Computed values

Formula & Space group & Case & Functional & DOS within ~0.4 eV of E$_F$ [states/eV per atom] \\
\hline
6R-tantalum diselenide & - & I at the Se position (I$_{Se}$) (site 3 of 4), 1 out of 16 & r2SCAN meta-GGA & 0.433 \\
cubic Ca2 Pd1 Rh1 & Fm$\bar{3}$m, #225 & neutral Ca vacancy (V$_{Ca}$), 32-atom supercell & r2SCAN meta-GGA & 0.393 \\